Calculated properties

Compound, Symmetry, System, Functional, Remark, Result
cubic CaRh2O4, "Fd-3m, No. 227", strained +4.5% in shear between [001] and [110], HSE06@PBE, -, computed VBM–CBM gap 2.82 eV
monoclinic ScGaAl2N4, "Cm, No. 8", -, MACE-MPA-0 (machine-learned potential), -, frequency of the lowest Γ-point optical mode (negative values denote imaginary frequencies) 148.0 cm-1
alpha-lead tetrafluorostannate, -, -, LDA (VWN), doubtful: it includes the strain energy of another functional's geometry, total energy with respect to the C2221 (form 1) phase -34.55 meV atom⁻¹
orthorhombic ordered Si3.5Ge0.5C3, "Imm2, No. 44", -, DFT (PBE), -, enthalpy of formation -0.06 eV per atom